First-principles data

CH3 adsorbed on Mo(321) precovered with 1.2 C6H6 per nm² (1.67 nm² cell) was studied in rev-vdW-DF2 (remark: this method missed its lab check on clean surfaces), where its adsorption energy (negative if bound) equals -2.78 eV.

hexafluoroacetylacetone (enol) adsorbed on Si(100)-(2×1), with one NH2 and one H on each dimer, and every NH2 on the same side of the row (coverage 0.85 per nm², intact) was studied in RPBE-D3//r²SCAN+rVV10 (remark: not checked against measurements; at best metastable, as a reacted form is lower in r2SCAN+rVV10), where its adsorption energy (negative if bound) equals -0.51 eV.

Ru(chd)(CO)3 adsorbed on Al-terminated RuAl(100) precovered with 6.2 CH3 per nm² (1.61 nm² cell, chd: 1,3-cyclohexadiene) was studied in r²SCAN+rVV10//rev-vdW-DF2 (remark: the same calculation in rev-vdW-DF2 missed its lab check on clean surfaces), where its adsorption energy (negative if bound) equals -0.90 eV and its change in adsorption energy from the clean surface (positive if weaker) equals 0.28 eV.

Within r²SCAN+rVV10, WF6 adsorbed on GaN(0001), with H on three in four of the top Ga atoms (coverage 0.95 per nm², intact) (remark: not checked against measurements; the slab has an unscreened polarization field; a bond of the surface opens) is found to have an adsorption energy (negative if bound) of -0.96 eV.

Within rev-vdW-DF2//r²SCAN+rVV10, SiH3(NMe2) adsorbed on amorphous Ta2O5 with 4.7 OH per nm² (coverage 0.79 per nm², intact) (remark: not checked against measurements; one small patch, and a learned potential made the glass; the surface is metastable, as it has a lower form) is found to have an adsorption energy (negative if bound) of -1.09 eV.

Within rev-vdW-DF2//r²SCAN+rVV10, CO adsorbed on bare α-Al2O3(1-102) (coverage 0.82 per nm², intact) is found to have an adsorption energy (negative if bound) of -0.65 eV.

the CF/cubic TaN(100) adsorption system (bare surface, distorted) (coverage 0.65 per nm², intact) was studied in rev-vdW-DF2 (remark: the same calculation in r2SCAN+rVV10 missed its lab check; distant slab atoms move, so it may depend on the cell's size; the thin slab distorts; the surface is metastable, as it has a lower form; at best metastable, as a reacted form is lower in r2SCAN+rVV10), where its adsorption energy (negative if bound) equals -3.91 eV.

SiH(NMe2)3 adsorbed on fluorinated rutile SnO2(110), with 4.7 terminal F and 4.7 bridging F per nm² (coverage 0.78 per nm², intact) was studied in r²SCAN+rVV10 (remark: not checked against measurements; the gap nearly closes, so it's sensitive to the cell and method; depends on the slab's thickness; at best metastable, as a reacted form is lower in r2SCAN+rVV10), where its adsorption energy (negative if bound) equals -1.49 eV.

Within optB88-vdW//rev-vdW-DF2, Ti(N(CH3)2)4 adsorbed on Si-terminated C54-TiSi2(111) precovered with 5.5 I per nm² (1.82 nm² cell) (remark: the same calculation in rev-vdW-DF2 missed its lab check on clean surfaces) is found to have an adsorption energy (negative if bound) of -0.98 eV.

Within optB88-vdW//rev-vdW-DF2, Si₃H₈ adsorbed on Si-terminated IrSi(011) (axes b < a < c) carrying 8.9 preadsorbed Cl per nm² (1.57 nm² cell) (remark: the same calculation in rev-vdW-DF2 missed its lab check on clean surfaces) is found to have an adsorption energy (negative if bound) of -0.56 eV.

Within rev-vdW-DF2, N2H4 adsorbed on Rh(211) precovered with 1.7 (MeCp) per nm² (1.78 nm² cell) (remark: this method missed its lab check on clean surfaces; the layer has a lower arrangement that the search missed) is found to have an adsorption energy (negative if bound) of -1.52 eV.

W(NtBu)2(NMe2)2 adsorbed on Ge(100)-(2×1), with one OH and one H on each dimer, and every OH on the same side of the row (coverage 0.39 per nm², intact) was studied in rev-vdW-DF2//r²SCAN+rVV10 (remark: not checked against measurements), where its adsorption energy (negative if bound) equals -0.81 eV.

Ru(Me-amd)2(CO)2 adsorbed on Ru(0001) precovered with 10.1 H per nm² (1.59 nm² cell, Me-amd: N,N'-dimethylacetamidinate) was studied in r²SCAN+rVV10//rev-vdW-DF2 (remark: the same calculation in rev-vdW-DF2 missed its lab check on clean surfaces; the search may have missed a lower arrangement of the layer), where its adsorption energy (negative if bound) equals -4.39 eV and its change in adsorption energy from the clean surface (positive if weaker) equals 1.14 eV.

CoCp(CO)2 adsorbed on bare Cu(100) (coverage 0.99 per nm², intact) was studied in rev-vdW-DF2 (remark: the same calculation in r2SCAN+rVV10 missed its lab check; partly dissociated, with a bond stretched by over 18%), where its adsorption energy (negative if bound) equals -1.48 eV.

Ta(NMe2)5 adsorbed on bare β-Si3N4(0001) (coverage 0.67 per nm², intact) was studied in rev-vdW-DF2//r²SCAN+rVV10 (remark: not checked against measurements; the surface is metastable, as it has a lower form; at best metastable, as a reacted form is lower in r2SCAN+rVV10), where its adsorption energy (negative if bound) equals -3.53 eV.

adsorbed SiHCl₃ on Me-amd-precovered (1.9 nm⁻²) Ni/Si-terminated NiSi(111) (1.54 nm² cell, Me-amd: N,N'-dimethylacetamidinate) was studied in optB88-vdW//rev-vdW-DF2 (remark: the same calculation in rev-vdW-DF2 missed its lab check on clean surfaces), where its adsorption energy (negative if bound) equals -0.78 eV.

Within rev-vdW-DF2//r²SCAN+rVV10, CO₂ adsorbed on the hydroxylated bixbyite In₂O₃ (111) surface (3.4 bridging OH nm⁻²) (coverage 0.56 per nm², intact) (remark: not checked against measurements; a bond of the surface opens) is found to have an adsorption energy (negative if bound) of -0.61 eV.

adsorption structure of WCl₅ on bare, non-hydroxylated β-Ga₂O₃(010) (coverage 0.73 per nm², intact) was studied in rev-vdW-DF2//r²SCAN+rVV10 (remark: not checked against measurements; the surface is metastable, as it has a lower form; at best metastable, as a reacted form is lower in r2SCAN+rVV10; a bond of the surface opens), where its adsorption energy (negative if bound) equals -3.34 eV.

H₂O on Ir(111) in the presence of preadsorbed Cp (1.9 × 10¹⁴ cm⁻²) (1.61 nm² cell) was studied in rev-vdW-DF2 (remark: this method missed its lab check on clean surfaces; the layer rearranges into a lower form than its reference), where its adsorption energy (negative if bound) equals -0.40 eV.

Within optB88-vdW//rev-vdW-DF2, SiBr₂ on Si-precovered (15.6 nm⁻²), Si-terminated NbSi₂(101̄2) (1.53 nm² cell) (remark: the same calculation in rev-vdW-DF2 missed its lab check on clean surfaces; the surface itself rearranges; an adsorbed state may be short-lived; the layer has a lower arrangement that the search missed; the layer is metastable) is found to have an adsorption energy (negative if bound) of -2.62 eV.

BCl₃/fluorinated MgO(111), 13.1 nm⁻² bridging F (coverage 1.09 per nm², intact) was studied in rev-vdW-DF2//r²SCAN+rVV10 (remark: not checked against measurements), where its adsorption energy (negative if bound) equals -0.26 eV.

Within rev-vdW-DF2//r²SCAN+rVV10, AlHMe2 adsorbed on bare monoclinic ZrO2(-111) (coverage 0.75 per nm², intact) (remark: not checked against measurements; counts from the monomer, though the vapour can be largely dimers) is found to have an adsorption energy (negative if bound) of -2.33 eV.

SiMe3Cl adsorbed on bare GaP(110) (coverage 0.80 per nm², intact) was studied in RPBE-D3//r²SCAN+rVV10 (remark: the same calculation in r2SCAN+rVV10 missed its lab check), where its adsorption energy (negative if bound) equals -0.49 eV.

Within r²SCAN+rVV10//rev-vdW-DF2, RhCl3 adsorbed on Al/Rh-terminated RhAl(110) precovered with 7.9 CH3 per nm² (1.01 nm² cell) (remark: the same calculation in rev-vdW-DF2 missed its lab check on clean surfaces; an adsorbed state may be short-lived) is found to have an adsorption energy (negative if bound) of -2.61 eV.